[PET-OMat-S (machine-learned potential)] Ag3Al5 (Amm2) (remark: without LO-TO splitting): maximum zone-center phonon frequency (no LO-TO splitting) = 300 1/cm
[DFT-LDA] ordered Sn0.75Si0.25C (P-43m), (001) plane strained biaxially by +1.6%, remaining dimensions unchanged (remark: without LO-TO splitting): maximum zone-center phonon frequency (no LO-TO splitting) = 674 1/cm
[MACE-MPA-0 (machine-learned potential)] Sn3GeSSe7, sheet, +2% biaxial strain in its plane: E_strain = 7.040 meV/atom, mean in-plane 2D stress (positive = tensile) = 1.285 N/m
[MACE-MPA-0 (machine-learned potential)] fluorite-type PtGa2 (Fm-3m): E_form = -0.60 eV/atom
[PBE+U] Ba1 Cr2 Ga2 O7 (C2/c): maximum local spin moment = 2.940 Bohr magnetons
[LAK] HfZrO4 (Cmmm), +3% uniaxial strain along [001]: E_strain = 12.65 meV/atom, uniaxial tensile stress (negative in compression) = 10.66 GPa
[DFT-LDA] S2 Se4 Zr3 (P-3m1) (remark: doubtful: the gap is so narrow that the bands may be inverted): electron effective mass m* = 0.46 m₀
[HSE06@PBE] ordered GaP0.125As0.875 (Cm), shear strain of +1.8% between the [001] and [010] directions: calculated min. direct gap = 0.968 eV